Calculated properties

r²SCAN run on calcium thioaluminate [Fddd] finished: electron Fröhlich parameter αe = 1.91, electron-polaron binding energy Eb = 77 meV, m*_pol (electron) = 1.1 m0, hole Fröhlich coupling constant = 2.23, polaron binding energy Ep (holes) = 91 meV, polaron mass for holes = 1.6 m0
HSE run on BaAsSe2 [C2] finished: ion-clamped dielectric constant = 6.63, refractive index n = 2.57, n_max − n_min = 0.553, optical reflectivity at photon energies below Eg = 0.194, optical polarizability = 19.3 Å³ per formula unit
r²SCAN run on CuAu-I InAlAs2 finished: Kurtz–Perry effective second-harmonic generation coefficient dKP = 46.7 pm/V, largest second-harmonic generation d coefficient for all-parallel polarisations = 63.8 pm/V, nonlinear optical Miller delta δM = 0.069 pm/V
r²SCAN run on Zr3S [Cmcm] finished: intrinsic resistivity at 300 K = 67.0 uOhm cm
r²SCAN+rVV10 run on BaBi2O4 [C2/m] finished: energy above the convex hull = 0.0 meV/atom, atomization energy per atom = 4.55 eV per atom, density ρ = 7.80 g/cm³, formation energy E_f calculated with spin–orbit coupling (SOC) = -1.774 eV per atom
r²SCAN+rVV10 run on Hg3Te2Cl2 [I213] finished: constant-volume specific heat capacity at 298 K = 0.184 J/(g K)
HSE06+SOC run on GaNbF6 [R-3], holes finished: maximum power factor divided by relaxation time at 300 K = 17 ×10¹⁰ W/(m K² s), maximum power factor divided by relaxation time at 600 K = 30 ×10¹⁰ W/(m K² s), maximum power factor divided by relaxation time at 900 K = 31 ×10¹⁰ W/(m K² s)
r²SCAN+rVV10 run on LaInGeS4 [P21] finished: computed electronic band gap Eg in the nonpolar reference state = 1.67 eV
r²SCAN run on La2ZnRhO6 [P21/c] finished: square root of the per-axis mean-square displacement (MSD) of La at 0 K = 0.034 Å, square root of the per-axis mean-square displacement (MSD) of Zn at 0 K = 0.040 Å, square root of the per-axis mean-square displacement (MSD) of Rh at 0 K = 0.030 Å, square root of the per-axis mean-square displacement (MSD) of O at 0 K = 0.058 Å
r²SCAN+SOC run on NaAsS2 [P21/c] finished: S (undoped, highest-σ direction, 900 K) = -817 μV K⁻¹, intrinsic Seebeck coefficient along the second most conductive axis at 900 K = -609 μV K⁻¹, Seebeck coefficient S of the undoped material at 900 K along the principal axis of lowest conductivity = -20 μV K⁻¹
HSE06+SOC run on BiCdSe2I [C2/m], electron carriers finished: thermopower S with 1e+18 carriers/cm³ at 600 K = -600 μV K⁻¹, thermopower S with 1e+19 carriers/cm³ at 600 K = -402 μV K⁻¹, thermopower S with 1e+20 carriers/cm³ at 600 K = -211 μV K⁻¹, thermopower S with 1e+21 carriers/cm³ at 600 K = -28 μV K⁻¹
r²SCAN run on strontium orthogermanate [Pna21], temperature: 300 K finished: median free path of the heat carriers = 17 nm, median vg of heat-carrying phonons = 2.7 km s⁻¹, median lifetime of heat-carrying phonons = 6.1 ps